Computed values

When Al₂Cu₂Pd₂TiZr (space group P4̄m2) is calculated with WC, the mean density of states in a window of roughly ±0.2 eV centred on EF is 0.471 states/eV per atom.
When CoGe₂IrLu (space group I4̄m2) is calculated with PET-OMat-S (machine-learned potential), the lowest zone-center optical phonon frequency (negative if imaginary) is 82.32 cm^-1.